Task: estimate the HSE06-D3//r2SCAN+rVV10 result for B2H6 on hydroxylated wz-ZnO(0001) with 5.6 nm⁻² bridging OH (coverage 0.92 per nm², reacted: 1 of its B on 1 O, 1 of its H on 1 Zn, rearranged, and in the adsorbate 1 B-H bond opened, and in the surface 4 Zn-O bonds opened) (remark: not checked against measurements; the slab has an unscreened polarization field; other products may be lower).
Answer: reactive adsorption energy relative to the gas-phase molecule (negative = exothermic) -1.75 eV

Q: What does HSE06-D3//r2SCAN+rVV10 give for SiH2Cl2 adsorbed on hydroxylated α-Al2O3(0001), with 5.1 terminal OH and 5.1 bridging OH per nm² (coverage 0.73 per nm², reacted: split into SiOH3Cl (with OH from the surface, unbound) and Cl (on Al), 1 Si-Cl bond opened) (remark: not checked against measurements; other products may be lower)?
A: The reactive adsorption energy relative to the gas-phase molecule (negative = exothermic) is -1.35 eV.

Task: estimate the r2SCAN+rVV10 result for Sn(NMe2)4 adsorbed on Ge(100)-(2×1), with one H on each dimer atom (coverage 0.78 per nm², reacted: SnC8H25N4 (with H from the surface, on Ge)) (remark: not checked against measurements; other products may be lower).
Answer: reactive adsorption energy relative to the gas-phase molecule (negative = exothermic) -1.56 eV

Task: estimate the rev-vdW-DF2//r2SCAN+rVV10 result for adsorbed MoO2Cl2 on fluorinated bixbyite-phase In2O3(111) with an F density of 10.1 nm⁻² (coverage 0.56 per nm², reacted: MoO2FCl2 (with F from the surface, on F and In)) (remark: not checked against measurements; one of several forms of this termination; other products may be lower).
Answer: reactive adsorption energy relative to the gas-phase molecule (negative = exothermic) -1.33 eV